DFT results

[scalar-relativistic r2SCAN] Pd + Ag system (two neutral atoms in free space), lowest electronic state found, unrestricted calculation: number of unpaired electrons (n_α − n_β) at r = 0.35 Å = 3, number of unpaired electrons (n_α − n_β) at r = 0.4 Å = 5, number of unpaired electrons (n_α − n_β) at r = 0.45 Å = 5, number of unpaired electrons (n_α − n_β) at r = 0.5 Å = 5, number of unpaired electrons (n_α − n_β) at r = 0.6 Å = 1, number of unpaired electrons (n_α − n_β) at r = 0.7 Å = 1
[scalar-relativistic ωB97M-V] Mn + Sb system (two neutral atoms in free space), lowest electronic state found, unrestricted calculation (remark: unlike r2SCAN's): number of unpaired electrons (n_α − n_β) at r = 0.3 Å = 2, number of unpaired electrons (n_α − n_β) at r = 0.6 Å = 0.00, number of unpaired electrons (n_α − n_β) at r = 1.3 Å = 2, number of unpaired electrons (n_α − n_β) at r = 1.6 Å = 2, number of unpaired electrons (n_α − n_β) at r = 1.8 Å = 2
[scalar-relativistic LDA] Te + Lu system (two neutral atoms in free space), lowest electronic state found, unrestricted calculation (remark: unlike r2SCAN's): number of unpaired electrons (n_α − n_β) at r = 1 Å = 1, number of unpaired electrons (n_α − n_β) at r = 1.3 Å = 1
[scalar-relativistic r2SCAN] an isolated pair of neutral As and Pd atoms, lowest electronic state found, spin-unrestricted (remark: spin-contaminated, so the true ground state's may differ): number of unpaired electrons (n_α − n_β) at r = 0.3 Å = 1
[scalar-relativistic LDA] an isolated pair of neutral Ar and Tc atoms, lowest electronic state found, spin-unrestricted (remark: unlike r2SCAN's): number of unpaired electrons (n_α − n_β) at r = 1.2 Å = 1, number of unpaired electrons (n_α − n_β) at r = 2 Å = 3
[scalar-relativistic r2SCAN] an isolated pair of neutral Be and Pt atoms, lowest electronic state found, spin-unrestricted: number of unpaired electrons (n_α − n_β) at r = 0.45 Å = 0.00, number of unpaired electrons (n_α − n_β) at r = 0.5 Å = 0.00, number of unpaired electrons (n_α − n_β) at r = 0.6 Å = 0.00, number of unpaired electrons (n_α − n_β) at r = 0.7 Å = 0.00, number of unpaired electrons (n_α − n_β) at r = 0.8 Å = 0.00, number of unpaired electrons (n_α − n_β) at r = 0.9 Å = 0.00
[scalar-relativistic Hartree-Fock] Ni + Sn system (two neutral atoms in free space), lowest electronic state found, unrestricted calculation (remark: unlike r2SCAN's): number of unpaired electrons (n_α − n_β) at r = 1.5 Å = 4, number of unpaired electrons (n_α − n_β) at r = 1.6 Å = 4, number of unpaired electrons (n_α − n_β) at r = 1.8 Å = 4
[scalar-relativistic CCSD(T)] F + Hf system (two neutral atoms in free space), lowest electronic state found, unrestricted calculation (remark: unlike r2SCAN's): number of unpaired electrons (n_α − n_β) at r = 0.8 Å = 3
[scalar-relativistic Hartree-Fock] Ga + W system (two neutral atoms in free space), lowest electronic state found, unrestricted calculation (remark: unlike r2SCAN's): number of unpaired electrons (n_α − n_β) at r = 1.6 Å = 5, number of unpaired electrons (n_α − n_β) at r = 2.2 Å = 7, number of unpaired electrons (n_α − n_β) at r = 2.4 Å = 7
[scalar-relativistic r2SCAN] Nb + Ta system (two neutral atoms in free space), lowest electronic state found, unrestricted calculation: number of unpaired electrons (n_α − n_β) at r = 1.4 Å = 0.00, number of unpaired electrons (n_α − n_β) at r = 1.5 Å = 0.00, number of unpaired electrons (n_α − n_β) at r = 1.6 Å = 2, number of unpaired electrons (n_α − n_β) at r = 1.8 Å = 2
[scalar-relativistic r2SCAN] Rb + Nb system (two neutral atoms in free space), lowest electronic state found, unrestricted calculation: number of unpaired electrons (n_α − n_β) at r = 1.3 Å = 4, number of unpaired electrons (n_α − n_β) at r = 1.4 Å = 4, number of unpaired electrons (n_α − n_β) at r = 1.5 Å = 4, number of unpaired electrons (n_α − n_β) at r = 1.6 Å = 4, number of unpaired electrons (n_α − n_β) at r = 1.8 Å = 4, number of unpaired electrons (n_α − n_β) at r = 2 Å = 4
[scalar-relativistic r2SCAN] S + Fe system (two neutral atoms in free space), lowest electronic state found, unrestricted calculation: number of unpaired electrons (n_α − n_β) at r = 1.8 Å = 4
[scalar-relativistic ωB97M-V] B + Nb system (two neutral atoms in free space), lowest electronic state found, unrestricted calculation (remark: unlike r2SCAN's): number of unpaired electrons (n_α − n_β) at r = 1.5 Å = 0.00, number of unpaired electrons (n_α − n_β) at r = 1.6 Å = 0.00
[scalar-relativistic MP2] Cd + Lu system (two neutral atoms in free space), lowest electronic state found, unrestricted calculation (remark: unlike r2SCAN's): number of unpaired electrons (n_α − n_β) at r = 2 Å = 1
[scalar-relativistic CCSD(T)] Cl + Cl system (two neutral atoms in free space), lowest electronic state found, unrestricted calculation (remark: less sure, as one determinant describes the pair poorly; unlike r2SCAN's): number of unpaired electrons (n_α − n_β) at r = 0.15 Å = 0.00, number of unpaired electrons (n_α − n_β) at r = 0.2 Å = 0.00, number of unpaired electrons (n_α − n_β) at r = 0.25 Å = 0.00, number of unpaired electrons (n_α − n_β) at r = 0.3 Å = 0.00
[scalar-relativistic PBE0] Ni + Ba system (two neutral atoms in free space), lowest electronic state found, unrestricted calculation (remark: unlike r2SCAN's): number of unpaired electrons (n_α − n_β) at r = 0.6 Å = 2
[scalar-relativistic PBE0] Tc + Sb system (two neutral atoms in free space), lowest electronic state found, unrestricted calculation (remark: unlike r2SCAN's): number of unpaired electrons (n_α − n_β) at r = 1.2 Å = 0.00
[scalar-relativistic ωB97M-V] Sr + Zr system (two neutral atoms in free space), lowest electronic state found, unrestricted calculation (remark: unlike r2SCAN's): number of unpaired electrons (n_α − n_β) at r = 1.2 Å = 4, number of unpaired electrons (n_α − n_β) at r = 2 Å = 0.00, number of unpaired electrons (n_α − n_β) at r = 2.2 Å = 0.00
[scalar-relativistic LDA] Ta + Ir system (two neutral atoms in free space), lowest electronic state found, unrestricted calculation (remark: unlike r2SCAN's): number of unpaired electrons (n_α − n_β) at r = 0.45 Å = 0.00, number of unpaired electrons (n_α − n_β) at r = 1.3 Å = 0.00, number of unpaired electrons (n_α − n_β) at r = 1.8 Å = 0.00, number of unpaired electrons (n_α − n_β) at r = 2 Å = 0.00
[scalar-relativistic ωB97M-V] F + F system (two neutral atoms in free space), lowest electronic state found, unrestricted calculation (remark: unlike r2SCAN's): number of unpaired electrons (n_α − n_β) at r = 0.45 Å = 2
[scalar-relativistic r2SCAN] Ag + Lu system (two neutral atoms in free space), lowest electronic state found, unrestricted calculation: number of unpaired electrons (n_α − n_β) at r = 1.6 Å = 2, number of unpaired electrons (n_α − n_β) at r = 1.8 Å = 0.00, number of unpaired electrons (n_α − n_β) at r = 2 Å = 0.00, number of unpaired electrons (n_α − n_β) at r = 2.2 Å = 0.00, number of unpaired electrons (n_α − n_β) at r = 2.4 Å = 0.00
[scalar-relativistic MP2] Y + Hf system (two neutral atoms in free space), lowest electronic state found, unrestricted calculation (remark: unlike r2SCAN's): number of unpaired electrons (n_α − n_β) at r = 1.6 Å = 1
[scalar-relativistic r2SCAN] an isolated pair of neutral In and Cs atoms, lowest electronic state found, spin-unrestricted: number of unpaired electrons (n_α − n_β) at r = 1 Å = 2, number of unpaired electrons (n_α − n_β) at r = 1.1 Å = 2, number of unpaired electrons (n_α − n_β) at r = 1.2 Å = 2, number of unpaired electrons (n_α − n_β) at r = 1.3 Å = 2, number of unpaired electrons (n_α − n_β) at r = 1.4 Å = 2, number of unpaired electrons (n_α − n_β) at r = 1.5 Å = 2
[scalar-relativistic Hartree-Fock] Pd + In system (two neutral atoms in free space), lowest electronic state found, unrestricted calculation (remark: unlike r2SCAN's): number of unpaired electrons (n_α − n_β) at r = 0.4 Å = 5, number of unpaired electrons (n_α − n_β) at r = 0.45 Å = 5, number of unpaired electrons (n_α − n_β) at r = 1.3 Å = 3